Simulation summary

Calculations on the reaction Si-H* + Hf(NMe2)4 → Si-NMe2* + HfH(NMe2)3 (Hf(NMe2)4 = tetrakis(dimethylamido)hafnium) at a full inhibitor layer of butylphosphonic acid (bound by BuPO3H2 + H* → PC4H10O3* + H2; 5.1 per nm²) on Si(100) (2×1) reconstructed surface with every dimer atom capped by one H (in-plane cell area 1.18 nm², pressure of the gas 10 Pa) with transition-state theory on HSE06-D3(BJ)//r2SCAN+rVV10 (remark: not checked against measurements; a surface atom is drawn up, over an unknown barrier; from a constrained structure, not a true saddle; other bonds change too; with estimated vibrations) yield a log10 of the rate constant of the reaction from the adsorbed state in s⁻¹ (250 °C) of -51.1.
Calculations on the reaction [C6H6N]* + RuCp2 → C5H5* + [C6H6N]Ru(C5H5) (RuCp2 = bis(cyclopentadienyl)ruthenium) at a full inhibitor layer of aniline (bound by aniline → C6H6N* + ½ H2; 4.5 per nm²) on clean (100) surface of TiN (in-plane cell area 1.78 nm², pressure of the gas 10 Pa) with transition-state theory on optB88-vdW//r2SCAN+rVV10 (remark: not checked against measurements; from a constrained structure, not a true saddle; its electronic state is in doubt; with estimated vibrations) yield a log10 of the rate constant of the reaction from the adsorbed state in s⁻¹ (250 °C) of -34.2.
With transition-state theory on optB88-vdW//r2SCAN+rVV10, we obtain for the reaction HfCl4 → HfCl3* + Cl* at a full inhibitor layer of iodoethane (bound by EtI → C2H5* + I*; 1.7 per nm²) on amorphous HfO$_2$ surface with an OH density of 6.7 nm⁻² (in-plane cell area 1.19 nm², pressure of the gas 10 Pa) (remark: not checked against measurements; one patch of a glass that a learned potential made; with estimated vibrations) a log10 of the rate constant of the reaction from the adsorbed state in s⁻¹ (250 °C) of 2.2.
Calculations on the reaction [C5H7O2]* + HfCp2Me2 → Me* + [C5H7O2]Hf(C5H5)2Me (HfCp2Me2 = bis(cyclopentadienyl)dimethylhafnium) at a full inhibitor layer of acetylacetone (enol) (bound by Hacac + NH2* → C5H7O2* + NH3; 3.4 per nm²), less one molecule per cell, on amorphous Si3N4 with 4.3 NH2 and 4.3 NH per nm² (1.16 nm² cell, gas at 10 Pa) with transition-state theory on optB88-vdW//r2SCAN+rVV10 (remark: not checked against measurements; from a constrained structure, not a true saddle; its edge-sharing tetrahedra may be unusually reactive; one patch of a glass that a learned potential made; the slab has a lower form; with estimated vibrations) yield a log10 of the rate constant of the reaction from the adsorbed state in s⁻¹ (250 °C) of -30.8.
Calculations on the reaction Ru(C6H6)(chd) → Ru(C6H6)* + chd (with further changes of bonds; Ru(C6H6)(chd) = (benzene)(1,3-cyclohexadiene)ruthenium) on methylated amorphous SiO2 (a model of SiOCH), with 2.8 Si-CH3 and 1.4 OH per nm² (1.45 nm² cell, gas at 10 Pa) with transition-state theory on rev-vdW-DF2//r2SCAN+rVV10 (remark: this method missed its lab check on sticking probabilities; a lower path may exist; one patch of a glass that a learned potential made; other bonds change too; the slab may have a lower form; with estimated vibrations) yield a log10 of the rate constant of the reaction from the adsorbed state in s⁻¹ (250 °C) of -7.0.
With transition-state theory on rev-vdW-DF2//r2SCAN+rVV10, we obtain for the reaction [C5H13O2Si]* + Mo(PhEt)2 → [C5H13O2Si]Mo(PhEt)* + PhEt (Mo(PhEt)2 = bis(ethylbenzene)molybdenum) at a full inhibitor layer of trimethoxy(propyl)silane (bound by Si(nPr)(OMe)3 → SiC5H13O2* + CH2O* + ½ H2; 2.0 per nm²) on bare Mo(110) (1.54 nm² cell, gas at 10 Pa) (remark: not checked against measurements; from a constrained structure, not a true saddle; with estimated vibrations) a log10 of the rate constant of the reaction from the adsorbed state in s⁻¹ (250 °C) of -2.3.
With transition-state theory on optB88-vdW//r2SCAN+rVV10, we obtain for the reaction O-[C4H12NSi]* + MoO2Cl2 → O-MoOCl2(O[C4H12NSi])* at a full inhibitor layer of bis(dimethylamino)dimethylsilane (bound by SiMe2(NMe2)2 + H* → SiC4H12N* + C2H7N; 2.3 per nm²), less one molecule per cell, on hydroxylated monoclinic ZrO2(-111), with 4.5 bridging OH per nm² (1.33 nm² cell, gas at 10 Pa) (remark: not checked against measurements; with estimated vibrations) a log10 of the rate constant of the reaction from the adsorbed state in s⁻¹ (400 °C) of -10.2.
With transition-state theory on rev-vdW-DF2//r2SCAN+rVV10, we obtain for the reaction MoOCl4 → MoOCl3* + Cl* on amorphous Al2O3 with 7.2 F per nm² (1.11 nm² cell, gas at 10 Pa) (remark: this method missed its lab check on sticking probabilities; includes a rearrangement of the surface; one patch of a glass that a learned potential made; the slab has a lower form; with estimated vibrations) a log10 of the rate constant of the reaction from the adsorbed state in s⁻¹ (250 °C) of 5.9.
With transition-state theory on optB88-vdW//r2SCAN+rVV10, we obtain for the reaction Hf(NO3)4 → HfN4O12* (with its ring open) at a full inhibitor layer of butanethiol (bound by BuSH → C4H9S* + ½ H2; 5.7 per nm²), less one molecule per cell, on bare (0001) face of ruthenium (in-plane cell area 1.57 nm², pressure of the gas 10 Pa) (remark: not checked against measurements; from a constrained structure, not a true saddle; the adsorbed precursor is ionized, so this holds only at about one per cell; the inhibitors move aside, over an unknown barrier; the top may be a constrained point on the way into the layer; with estimated vibrations) a log10 of the rate constant of the reaction from the adsorbed state in s⁻¹ (250 °C) of 12.4.
With transition-state theory on optB88-vdW//r2SCAN+rVV10, we obtain for the reaction Si-H* + SiMe3(NMe2) → Si-NMe2* + SiHMe3 (SiMe3(NMe2) = (dimethylamino)trimethylsilane) on Si$_{0.5}$Ge$_{0.5}$(100)-2×1 surface with one hydrogen atom bonded to each end of every dimer (in-plane cell area 1.22 nm², pressure of the gas 10 Pa) (remark: r2SCAN+rVV10 missed its lab check on sticking probabilities; one random arrangement of the alloy; with estimated vibrations) a log10 of the rate constant of the reaction from the adsorbed state in s⁻¹ (250 °C) of -2.4.
Calculations on the reaction O-H* + Ru(C6H6)(chd) → O-Ru(chd)(C6H6·H)* (Ru(C6H6)(chd) = (benzene)(1,3-cyclohexadiene)ruthenium) on amorphous WO$_3$ with 4.1 OH/nm² (model of the native oxide on W) (in-plane cell area 1.46 nm², pressure of the gas 10 Pa) with transition-state theory on rev-vdW-DF2//r2SCAN+rVV10 (remark: this method missed its lab check on sticking probabilities; a lower path may exist; one patch of a glass that a learned potential made; with estimated vibrations) yield a log10 of the rate constant of the reaction from the adsorbed state in s⁻¹ (250 °C) of 3.2.
Calculations on the reaction O-H* + Ru(EtCp)2 → O-Ru(EtCp)* + EtCpH (Ru(EtCp)2 = bis(ethylcyclopentadienyl)ruthenium) at a full inhibitor layer of (dimethylamino)trimethylsilane (bound by SiMe3(NMe2) + H* → SiC3H9* + C2H7N; 2.5 per nm²), less one molecule per cell, on model ruthenium native oxide, disordered RuO$_2$ on Ru(0001), OH density 3.8 per nm² (in-plane cell area 1.57 nm², pressure of the gas 10 Pa) with transition-state theory on optB88-vdW//r2SCAN+rVV10 (remark: not checked against measurements; an unconfirmed saddle; its electronic state is in doubt; one patch of a glass that a learned potential made; with estimated vibrations) yield a log10 of the rate constant of the reaction from the adsorbed state in s⁻¹ (250 °C) of -9.0.